First-principles data

Au4Hf2Se5S (space group Pm); PET-OMat-S (machine-learned potential); G<sub>VRH</sub>: 10.05 GPa; E<sub>Hill</sub>: 25.33 GPa; Hill-averaged Poisson ratio: 0.260; v<sub>L</sub> (polycrystal): 1.922 km s⁻¹; shear sound speed (polycrystalline): 1.094 km s⁻¹; elastic Debye temperature θ<sub>D</sub>: 122.3 K
In4GeSb2Te (space group I-42m); DFT-PBEsol; G<sub>VRH</sub>: 19.79 GPa; E<sub>Hill</sub>: 51.33 GPa; elastic tensor component C<sub>11</sub>: 59.19 GPa; elastic tensor component C<sub>12</sub>: 33.80 GPa; elastic tensor component C<sub>13</sub>: 33.18 GPa; elastic tensor component C<sub>33</sub>: 60.45 GPa
Ni3 V1 (space group P6<sub>3</sub>/mmc); PET-OMat-S (machine-learned potential); G<sub>VRH</sub>: 94.61 GPa; E<sub>Hill</sub>: 246.6 GPa; elastic tensor component C<sub>11</sub>: 353.1 GPa; elastic tensor component C<sub>12</sub>: 154.7 GPa; elastic tensor component C<sub>13</sub>: 121.9 GPa; elastic tensor component C<sub>33</sub>: 374.9 GPa
Ga6AsP5 (space group C222); PET-MAD-S 1.6 (machine-learned potential); G<sub>VRH</sub>: 47.77 GPa; E<sub>Hill</sub>: 118.2 GPa; Hill-averaged Poisson ratio: 0.237; Vickers hardness (empirical model): 7.214 GPa; v<sub>L</sub> (polycrystal): 5.649 km s⁻¹; shear sound speed (polycrystalline): 3.315 km s⁻¹
Hg2 Se5 Zn3 (space group R3m); SevenNet-0 (machine-learned potential); G<sub>VRH</sub>: 14.70 GPa; E<sub>Hill</sub>: 40.10 GPa; elastic tensor component C<sub>11</sub>: 70.72 GPa; elastic tensor component C<sub>12</sub>: 38.34 GPa; elastic tensor component C<sub>13</sub>: 34.37 GPa; elastic tensor component C<sub>33</sub>: 89.18 GPa
rocksalt GaN (space group Fm-3m); DFT-PBEsol; G<sub>VRH</sub>: 155.4 GPa; E<sub>Hill</sub>: 381.2 GPa; elastic tensor component C<sub>11</sub>: 359.0 GPa; elastic tensor component C<sub>12</sub>: 168.8 GPa; elastic tensor component C<sub>44</sub>: 216.1 GPa [measured: GaN (P63mc): shear modulus 118 GPa, Young's modulus 295 GPa (nanoindentation)]
Mo1 Si4 Ta5 (space group P4/m); PET-OMat-S (machine-learned potential); G<sub>VRH</sub>: 117.1 GPa; E<sub>Hill</sub>: 295.7 GPa; elastic tensor component C<sub>11</sub>: 358.3 GPa; elastic tensor component C<sub>12</sub>: 139.4 GPa; elastic tensor component C<sub>13</sub>: 142.4 GPa; elastic tensor component C<sub>33</sub>: 307.4 GPa
Bi1 Ga1 Hf2 Pt2 (space group P-4m2); PET-OMat-S+D3(BJ) (machine-learned potential); G<sub>VRH</sub>: 58.30 GPa; E<sub>Hill</sub>: 154.7 GPa; elastic tensor component C<sub>11</sub>: 231.0 GPa; elastic tensor component C<sub>12</sub>: 99.23 GPa; elastic tensor component C<sub>13</sub>: 115.2 GPa; elastic tensor component C<sub>33</sub>: 217.9 GPa
Nb3 Si2 Sn2 Ti1 (space group P-6m2); MACE-MPA-0 (machine-learned potential); G<sub>VRH</sub>: 65.84 GPa; E<sub>Hill</sub>: 168.2 GPa; maximum zone-centre vibrational frequency of the computational cell: 367.4 cm-1; energy difference ΔE with respect to the P3m1 ordered configuration: 0.302 meV atom⁻¹; Hill-averaged Poisson ratio: 0.277; v<sub>L</sub> (polycrystal): 5.602 km s⁻¹
Bi1 Co1 Ti1 (space group F-43m); PET-OMat-S (machine-learned potential); G<sub>VRH</sub>: 58.57 GPa; E<sub>Hill</sub>: 152.1 GPa; elastic tensor component C<sub>11</sub>: 231.8 GPa; elastic tensor component C<sub>12</sub>: 72.93 GPa; elastic tensor component C<sub>44</sub>: 47.68 GPa; Hill-averaged Poisson ratio: 0.299
Ag1 Hf1 Nb1 (space group I4mm), in the HfZrAg lattice; MACE-MPA-0 (machine-learned potential); G<sub>VRH</sub>: 15.54 GPa; E<sub>Hill</sub>: 43.61 GPa; elastic tensor component C<sub>11</sub>: 90.91 GPa; elastic tensor component C<sub>12</sub>: 57.89 GPa; elastic tensor component C<sub>13</sub>: 77.40 GPa; elastic tensor component C<sub>33</sub>: 84.76 GPa
MoOCl4 (space group I4); r2SCAN+rVV10; G<sub>VRH</sub>: 10.76 GPa; E<sub>Hill</sub>: 26.26 GPa; elastic tensor component C<sub>11</sub>: 20.95 GPa; elastic tensor component C<sub>12</sub>: 10.46 GPa; elastic tensor component C<sub>13</sub>: 9.36 GPa
Cr1 V3 Zr2 (space group R-3m); PET-OMat-S (machine-learned potential); G<sub>VRH</sub>: 28.72 GPa; E<sub>Hill</sub>: 80.22 GPa; elastic tensor component C<sub>11</sub>: 174.1 GPa; elastic tensor component C<sub>12</sub>: 99.51 GPa; elastic tensor component C<sub>13</sub>: 108.2 GPa; elastic tensor component C<sub>33</sub>: 188.4 GPa
Be1 Hg3 Se1 Te3 (space group Amm2); DFT (r2SCAN); G<sub>VRH</sub>: 17.42 GPa; E<sub>Hill</sub>: 46.41 GPa; Hill-averaged Poisson ratio: 0.332; v<sub>L</sub> (polycrystal): 3.079 km s⁻¹; shear sound speed (polycrystalline): 1.545 km s⁻¹; elastic Debye temperature θ<sub>D</sub>: 165.1 K
MgNiPtIn (space group P4/mmm); SevenNet-0 (machine-learned potential); G<sub>VRH</sub>: 29.43 GPa; E<sub>Hill</sub>: 81.94 GPa; elastic tensor component C<sub>11</sub>: 159.5 GPa; elastic tensor component C<sub>12</sub>: 88.58 GPa; elastic tensor component C<sub>13</sub>: 126.0 GPa; elastic tensor component C<sub>33</sub>: 165.6 GPa
As2 Li1 Pd1 Sr2 (space group Pmma); MACE-MPA-0 (machine-learned potential); G<sub>VRH</sub>: 27.40 GPa; E<sub>Hill</sub>: 69.67 GPa; maximum zone-centre vibrational frequency of the computational cell: 394.9 cm-1; energy difference ΔE with respect to the Amm2 ordered configuration: 39.97 meV atom⁻¹; Hill-averaged Poisson ratio: 0.271; v<sub>L</sub> (polycrystal): 4.122 km s⁻¹
Al1 Mg1 Nb1 Os1 (space group F-43m); PET-OMat-S (machine-learned potential); G<sub>VRH</sub>: 74.45 GPa; E<sub>Hill</sub>: 194.9 GPa; elastic tensor component C<sub>11</sub>: 225.8 GPa; elastic tensor component C<sub>12</sub>: 141.8 GPa; elastic tensor component C<sub>44</sub>: 109.2 GPa; Hill-averaged Poisson ratio: 0.309
Co2 Cu4 Pt1 (space group Imm2); SevenNet-l3i5 (machine-learned potential); G<sub>VRH</sub>: 57.98 GPa; E<sub>Hill</sub>: 158.2 GPa; Hill-averaged Poisson ratio: 0.365; v<sub>L</sub> (polycrystal): 4.962 km s⁻¹; shear sound speed (polycrystalline): 2.290 km s⁻¹; elastic Debye temperature θ<sub>D</sub>: 333.9 K
RbZn4P3 (space group R-3m); MACE-MPA-0 (machine-learned potential); G<sub>VRH</sub>: 22.37 GPa; E<sub>Hill</sub>: 57.64 GPa; elastic tensor component C<sub>11</sub>: 93.41 GPa; elastic tensor component C<sub>12</sub>: 39.65 GPa; elastic tensor component C<sub>13</sub>: 24.11 GPa; elastic tensor component C<sub>33</sub>: 60.95 GPa
Lu1 O7 Ti2 Y1 (space group C2); MACE-MPA-0 (machine-learned potential); G<sub>VRH</sub>: 40.64 GPa; E<sub>Hill</sub>: 109.8 GPa; Hill-averaged Poisson ratio: 0.351; v<sub>L</sub> (polycrystal): 6.078 km s⁻¹; shear sound speed (polycrystalline): 2.912 km s⁻¹; elastic Debye temperature θ<sub>D</sub>: 396.6 K
Ca3 In1 Ni8 (space group R3m); PET-OMat-S (machine-learned potential); G<sub>VRH</sub>: 46.49 GPa; E<sub>Hill</sub>: 121.0 GPa; elastic tensor component C<sub>11</sub>: 167.3 GPa; elastic tensor component C<sub>12</sub>: 72.08 GPa; elastic tensor component C<sub>13</sub>: 65.21 GPa; elastic tensor component C<sub>33</sub>: 176.1 GPa
As2 Au1 K5 (space group R-3m); MACE-MPA-0 (machine-learned potential); G<sub>VRH</sub>: 6.97 GPa; E<sub>Hill</sub>: 18.50 GPa; elastic tensor component C<sub>11</sub>: 31.26 GPa; elastic tensor component C<sub>12</sub>: 15.97 GPa; elastic tensor component C<sub>13</sub>: 6.11 GPa; elastic tensor component C<sub>33</sub>: 41.69 GPa
Cu1 Ga2 S2 Sb1 (space group I-4m2); DFT-PBEsol; G<sub>VRH</sub>: 30.09 GPa; E<sub>Hill</sub>: 78.81 GPa; elastic tensor component C<sub>11</sub>: 117.5 GPa; elastic tensor component C<sub>12</sub>: 35.71 GPa; elastic tensor component C<sub>13</sub>: 55.96 GPa; elastic tensor component C<sub>33</sub>: 91.46 GPa
As1 In1 (space group P6<sub>3</sub>mc), in the InSb lattice; PET-OMat-S+D3(BJ) (machine-learned potential); G<sub>VRH</sub>: 21.52 GPa; E<sub>Hill</sub>: 45.59 GPa; elastic tensor component C<sub>11</sub>: 47.30 GPa; elastic tensor component C<sub>12</sub>: 4.46 GPa; elastic tensor component C<sub>13</sub>: -0.47 GPa; elastic tensor component C<sub>33</sub>: 53.49 GPa [measured: unstrained As1 In1 (F-43m): shear modulus 28 GPa, Young's modulus 74 GPa]
Ge6 H16 O4 P2 (space group P-1); SevenNet-l3i5+D3(BJ) (machine-learned potential); G<sub>VRH</sub>: 9.16 GPa; E<sub>Hill</sub>: 23.65 GPa; Hill-averaged Poisson ratio: 0.291
InAl4Sb5 (space group Imm2); PET-OMat-S (machine-learned potential); G<sub>VRH</sub>: 25.32 GPa; E<sub>Hill</sub>: 63.99 GPa; Hill-averaged Poisson ratio: 0.264; Vickers hardness (empirical model): 3.823 GPa; v<sub>L</sub> (polycrystal): 4.234 km s⁻¹; shear sound speed (polycrystalline): 2.398 km s⁻¹
Co1 Ir1 Mn1 Pb1 (space group F-43m); PET-OMat-S (machine-learned potential); G<sub>VRH</sub>: 47.10 GPa; E<sub>Hill</sub>: 127.3 GPa; elastic tensor component C<sub>11</sub>: 178.9 GPa; elastic tensor component C<sub>12</sub>: 124.6 GPa; elastic tensor component C<sub>44</sub>: 68.12 GPa; Hill-averaged Poisson ratio: 0.351
TaAlGe (space group Cmcm); PET-OMat-S (machine-learned potential); G<sub>VRH</sub>: 71.45 GPa; E<sub>Hill</sub>: 183.2 GPa; Hill-averaged Poisson ratio: 0.282; v<sub>L</sub> (polycrystal): 5.003 km s⁻¹; shear sound speed (polycrystalline): 2.756 km s⁻¹; elastic Debye temperature θ<sub>D</sub>: 359.1 K
Al3P2As (space group P3m1); GFN1-xTB (tight binding); G<sub>VRH</sub>: 34.53 GPa; E<sub>Hill</sub>: 88.83 GPa; elastic tensor component C<sub>11</sub>: 123.6 GPa; elastic tensor component C<sub>12</sub>: 46.45 GPa; elastic tensor component C<sub>13</sub>: 38.03 GPa; elastic tensor component C<sub>33</sub>: 131.4 GPa
Ni3 Ti1 (space group R-3m); MEAM (force field); G<sub>VRH</sub>: 75.62 GPa; E<sub>Hill</sub>: 194.9 GPa; relative energy vs. the I4/mmm polymorph: -27.64 meV atom⁻¹; Hill-averaged Poisson ratio: 0.289; v<sub>L</sub> (polycrystal): 5.745 km s⁻¹; shear sound speed (polycrystalline): 3.129 km s⁻¹
Ge1 Pd2 Si1 V2 (space group Pmc2<sub>1</sub>), in the Ta<sub>2</sub>Pd<sub>2</sub>GeSi lattice; PET-OMat-S (machine-learned potential); G<sub>VRH</sub>: 44.92 GPa; E<sub>Hill</sub>: 119.4 GPa; Hill-averaged Poisson ratio: 0.329; v<sub>L</sub> (polycrystal): 4.896 km s⁻¹; shear sound speed (polycrystalline): 2.470 km s⁻¹; elastic Debye temperature θ<sub>D</sub>: 329.9 K
C<sub>6</sub>H<sub>6</sub>Ga<sub>2</sub>F<sub>2</sub>O<sub>4</sub> (space group P-1); SevenNet-0+D3(BJ) (machine-learned potential); G<sub>VRH</sub>: 10.47 GPa; E<sub>Hill</sub>: 27.12 GPa; Hill-averaged Poisson ratio: 0.295